Computed values

Q: What does r2SCAN, against HSE06's band edges give for a N substitutional on O (N$_{O}$) in Al$_2$CaO$_4$ in P2$_1$/m?
A: The defect's donor level, below the conduction-band bottom is 5.89 eV, the defect's acceptor level, above the valence-band top is 2.86 eV and the depth of N's deepest level is 2.86 eV.

Q: What does r2SCAN, against HSE06's band edges give for H in an interstitial position (H$_{i}$) in HfLiRbS$_3$ in Cmcm?
A: The defect's donor level, below the conduction-band bottom is 0.54 eV, the defect's deepest level, from the nearer band edge is 0.54 eV and the defect's acceptor level, above the valence-band top is 1.97 eV.

Q: What does r2SCAN, against HSE06's band edges give for H in an interstitial position (H$_{i}$) in As$_2$BeSi$_3$ in P$\bar{4}$m2?
A: The defect's donor level, below the conduction-band bottom is 0.47 eV, the defect's deepest level, from the nearer band edge is 0.47 eV, the defect's acceptor level, above the valence-band top is 0.72 eV and the formation energy of interstitial H⁺ at the valence-band top is 1.32 eV.

Task: estimate the r2SCAN, against HSE06's band edges result for interstitial H in AgCu2TaTe2Se2 in Cmm2.
Answer: defect's donor level, below the conduction-band bottom 1.23 eV, defect's acceptor level, above the valence-band top 0.84 eV, defect's deepest level, from the nearer band edge 0.84 eV and formation energy of interstitial H⁺ at the valence-band top 1.44 eV

Q: What does r2SCAN, against HSE06's band edges give for H in an interstitial position (H$_{i}$) in AgBeCuSiTe$_4$ in P2?
A: The defect's donor level, below the conduction-band bottom is 0.92 eV, the defect's deepest level, from the nearer band edge is 0.53 eV, the defect's acceptor level, above the valence-band top is 0.53 eV and the formation energy of interstitial H⁺ at the valence-band top is 1.27 eV.

Q: What does r2SCAN, against HSE06's band edges give for interstitial H in Ba2CaSnTe4 in Pmc21?
A: The defect's donor level, below the conduction-band bottom is 1.29 eV, the defect's deepest level, from the nearer band edge is 0.73 eV, the defect's acceptor level, above the valence-band top is 0.73 eV and the formation energy of interstitial H⁺ at the valence-band top is 0.88 eV.

Q: What does r2SCAN, against HSE06's band edges give for Cl in an interstitial position (Cl$_{i}$) in ilmenite-type GeMgO$_3$ in R$\bar{3}$?
A: The defect's donor level, below the conduction-band bottom is 2.38 eV, the defect's acceptor level, above the valence-band top is 3.56 eV and the defect's deepest level, from the nearer band edge is 2.38 eV.

Task: estimate the r2SCAN, against HSE06's band edges result for interstitial H in MgZnTeSe in R3m.
Answer: defect's donor level, below the conduction-band bottom 1.25 eV, defect's deepest level, from the nearer band edge 0.92 eV, defect's acceptor level, above the valence-band top 0.92 eV and formation energy of interstitial H⁺ at the valence-band top 1.31 eV

Task: estimate the r2SCAN, against HSE06's band edges result for hydrogen in an interstitial position in AgAlSi$_2$As$_4$ in I$\bar{4}$.
Answer: defect's donor level, below the conduction-band bottom 0.59 eV, defect's acceptor level, above the valence-band top 0.84 eV, defect's deepest level, from the nearer band edge 0.59 eV and formation energy of interstitial H⁺ at the valence-band top, from H2 gas 0.95 eV

Q: What does r2SCAN, against HSE06's band edges give for a P substitutional on S (P$_{S}$) in Li$_4$S$_5$Zn$_3$ in P$\bar{4}$m2?
A: The defect's donor level, below the conduction-band bottom is 3.05 eV, the defect's acceptor level, above the valence-band top is 1.09 eV, the defect's deepest level, from the nearer band edge is 1.09 eV and the defect's classical barrier to capture is 4.72 eV.

Task: estimate the r2SCAN+rVV10, against HSE06's band edges result for H in an interstitial position (H$_{i}$) in As$_{23}$B$_{24}$Sb in P31m.
Answer: defect's donor level, below the conduction-band bottom 1.50 eV, defect's acceptor level, above the valence-band top 0.62 eV, defect's deepest level, from the nearer band edge 0.62 eV and formation energy of interstitial H⁺ at the valence-band top 2.59 eV

Task: estimate the r2SCAN+rVV10, against HSE06's band edges result for As on Se's site in CsInSe2 in C2/c.
Answer: defect's donor level, below the conduction-band bottom 2.25 eV, defect's acceptor level, above the valence-band top 1.50 eV, defect's deepest level, from the nearer band edge 1.22 eV, peak energy of the acceptor's emission 1.02 eV and defect's classical barrier to capture 0.55 eV